DFT results

Compound	System	Method	Remark	Quadrupole coupling C_Q of ¹⁷O [MHz]	Field-gradient asymmetry η
amorphous InGaZnO4 generated with a cooling rate of 270 K/ps	O atom (bonded to 1 In, 1 Ga and 1 Zn; 2.62 Å from the defect) at an O vacancy (charge 0; the missing O was bonded to 2 In, 1 Ga and 1 Zn; nearest metals Ga at 1.6 Å, In at 1.9 Å, Zn at 2.0 Å, In at 2.3 Å and In at 3.6 Å)	r2SCAN	such values missed their lab check; a learned potential made the glass	4.72	0.43